r²SCAN with semicore states predicts that an O atom (bonded to 3 Ga at 1.83 to 1.95 Å) in a-Ga2O3 (quenched structure 6, no defects) (remark: such values missed their lab check; a learned potential made the glass) has a ¹⁷O quadrupole coupling C_Q (eQV_zz/h) of 4.93 MHz. LAK on r²SCAN geometries gives an O atom (bonded to 1 In and 2 Ga; 3.74 Å from the defect) at an O vacancy (charge 0; the missing O was bonded to 3 Ga; nearest metals Ga at 1.5 Å, Ga at 1.5 Å, Ga at 3.4 Å, Ga at 3.7 Å and Ga at 3.7 Å) in a-InGaO (In:Ga = 1:5) (remark: such values missed their lab check; a learned potential made the glass; includes a lasting rearrangement of the glass; the sign means little, as η is near 1) a ¹⁷O quadrupole coupling C_Q (eQV_zz/h) of 3.82 MHz. LAK on r²SCAN geometries predicts that an O atom (bonded to 4 In at 2.16 to 2.41 Å) in amorphous phase of In-Ga-Zn-O with 4:1:1 cation stoichiometry (quenched structure 5, no defects) (remark: such values missed their lab check; a learned potential made the glass; the sign means little, as η is near 1) has a ¹⁷O quadrupole coupling C_Q (eQV_zz/h) of 1.54 MHz. r²SCAN with semicore states gives an O atom (bonded to 3 In and 1 Zn at 1.91 to 2.50 Å) in amorphous In-Ga-Zn oxide (In:Ga:Zn = 10:1:1) (defect-free, quenched sample 7) (remark: such values missed their lab check; a learned potential made the glass) a ¹⁷O quadrupole coupling C_Q (eQV_zz/h) of 2.00 MHz. LAK on r²SCAN geometries gives an O atom (bonded to 3 In and 1 Ga; 3.73 Å from the defect) at an O vacancy (charge 0; the missing O was bonded to 2 In, 1 Ga and 1 Zn; nearest metals Ga at 1.4 Å, In at 2.0 Å, In at 2.2 Å, Zn at 2.6 Å and Ga at 3.2 Å) in amorphous In-Ga-Zn oxide (In:Ga:Zn = 3:1:1) (remark: such values missed their lab check; a learned potential made the glass; it may ionize in a larger cell) a ¹⁷O quadrupole coupling C_Q (eQV_zz/h) of -1.86 MHz. r²SCAN predicts that an O atom (bonded to 1 In and 3 Zn; 3.12 Å from the defect) at an O vacancy holding two H (charge +2; as one H on metal and a hydroxyl; the missing O was bonded to 2 In and 2 Zn; nearest metals Zn at 1.9 Å, In at 2.2 Å, In at 2.5 Å, Zn at 2.6 Å and Ga at 3.3 Å) in amorphous phase of In-Ga-Zn-O with 1:1:2 cation stoichiometry (remark: such values missed their lab check; a learned potential made the glass) has a ¹⁷O quadrupole coupling C_Q (eQV_zz/h) of -1.15 MHz and a quadrupolar asymmetry parameter ηQ of 0.35. r²SCAN gives an O atom (bonded to 3 Ga; 2.70 Å from the defect) at an O vacancy (charge +2; the missing O was bonded to 2 Ga and 1 Zn; nearest metals Ga at 1.9 Å, Ga at 2.1 Å, Zn at 2.5 Å, Ga at 3.4 Å and Ga at 3.5 Å) in amorphous Ga-Zn oxide (Ga:Zn = 2:1) (remark: such values missed their lab check; a learned potential made the glass) a ¹⁷O quadrupole coupling C_Q (eQV_zz/h) of 4.16 MHz and a quadrupolar asymmetry parameter ηQ of 0.69. LAK on r²SCAN geometries gives an O atom (bonded to 1 Ga and 3 Zn at 1.89 to 2.18 Å) in amorphous phase of In-Ga-Zn-O with 2:1:3 cation stoichiometry (quenched structure 5, no defects) (remark: such values missed their lab check; a learned potential made the glass; the sign means little, as η is near 1) a ¹⁷O quadrupole coupling C_Q (eQV_zz/h) of -1.07 MHz. HSE06 on r²SCAN geometries gives an O atom (bonded to 1 In, 1 Ga and 1 Zn; 4.00 Å from the defect) at interstitial H (charge -1; as H on metal; nearest metals Ga at 1.6 Å, Ga at 1.8 Å, Ga at 2.8 Å, In at 3.0 Å and Ga at 3.2 Å) in amorphous phase of In-Ga-Zn-O with 1:2:1 cation stoichiometry (remark: such values missed their lab check; a learned potential made the glass; usually not the lowest form at this charge) a ¹⁷O quadrupole coupling C_Q (eQV_zz/h) of 5.57 MHz. LAK on r²SCAN geometries gives an O atom (bonded to 2 In and 1 Ga; 2.24 Å from the defect) at an O vacancy holding one H (charge +1; as H on metal; the missing O was bonded to 3 In and 1 Ga; nearest metals In at 2.0 Å, In at 2.1 Å, Ga at 2.1 Å, In at 2.7 Å and Ga at 3.7 Å) in amorphous In-Ga oxide (In:Ga = 3:1) (remark: such values missed their lab check; a learned potential made the glass) a ¹⁷O quadrupole coupling C_Q (eQV_zz/h) of 6.03 MHz. HSE06 on r²SCAN geometries gives an O atom (bonded to 2 Ga and 2 Zn; 2.47 Å from the defect) at an O vacancy holding one H (charge +1; as H on metal; the missing O was bonded to 1 Ga and 3 Zn; nearest metals Ga at 1.8 Å, Zn at 2.3 Å, Zn at 2.4 Å, Zn at 2.5 Å and Zn at 3.6 Å) in amorphous Ga-Zn oxide (Ga:Zn = 1:2) (remark: such values missed their lab check; a learned potential made the glass) a ¹⁷O quadrupole coupling C_Q (eQV_zz/h) of -2.30 MHz. LAK on r²SCAN geometries gives an O atom (bonded to 3 In and 1 Zn; 3.85 Å from the defect) at an O vacancy with one H 2.1 Å away (charge -1; as H on metal; the missing O was bonded to 2 In and 1 Ga; the metals nearest to the vacant site are Ga at 1.5 Å, In at 1.7 Å, In at 2.3 Å, Ga at 3.8 Å and In at 3.9 Å) in amorphous In-Ga-Zn oxide (In:Ga:Zn = 2:1:1) (remark: such values missed their lab check; a learned potential made the glass; metals trap two of the electrons, and in HSE06 such forms are almost never as stable as charge +1) a ¹⁷O quadrupole coupling C_Q (eQV_zz/h) of -1.80 MHz. LAK on r²SCAN geometries predicts that an O atom (neighbours In at 2.11 Å (which has 5 O), In at 2.14 Å (5 O), In at 2.33 Å (6 O), In at 2.39 Å (6 O); 2.53 Å from the defect) at an O vacancy (charge +2; the missing O was bonded to 3 In; nearest metals In at 2.3 Å, In at 2.3 Å, In at 2.6 Å, In at 3.0 Å and In at 3.5 Å) in a-In2O3 (remark: such values missed their lab check; a learned potential made the glass; includes a lasting rearrangement of the glass) has a ¹⁷O quadrupole coupling C_Q (eQV_zz/h) of 3.90 MHz and a quadrupolar asymmetry parameter ηQ of 0.41. LAK on r²SCAN geometries predicts that an O atom (bonded to 3 Zn; 3.49 Å from the defect) at interstitial H (charge -1; as a hydroxyl; nearest metals Zn at 2.3 Å, Zn at 2.5 Å, Zn at 2.5 Å, Zn at 2.6 Å and Ga at 2.9 Å) in amorphous phase of In-Ga-Zn-O with 1:1:4 cation stoichiometry (remark: such values missed their lab check; a learned potential made the glass; it may ionize in a larger cell; metals trap two of the electrons, and in HSE06 such forms are almost never as stable as charge +1; includes a lasting rearrangement of the glass) has a ¹⁷O quadrupole coupling C_Q (eQV_zz/h) of 4.56 MHz. HSE06 on r²SCAN geometries gives an O atom (bonded to 3 In and 1 Zn; 2.72 Å from the defect) at interstitial H (charge -1; as H on metal; nearest metals In at 1.9 Å, In at 2.0 Å, Zn at 2.3 Å, Zn at 2.8 Å and In at 3.2 Å) in amorphous phase of In-Ga-Zn-O with 3:1:2 cation stoichiometry (remark: such values missed their lab check; a learned potential made the glass; usually not the lowest form at this charge) a ¹⁷O quadrupole coupling C_Q (eQV_zz/h) of 3.98 MHz. r²SCAN with semicore states gives an O atom (bonded to 3 In and 1 Zn at 2.04 to 2.25 Å) in a-InZnO (In:Zn = 1:3) (quenched structure 6, no defects) (remark: such values missed their lab check; a learned potential made the glass) a ¹⁷O quadrupole coupling C_Q (eQV_zz/h) of 2.25 MHz.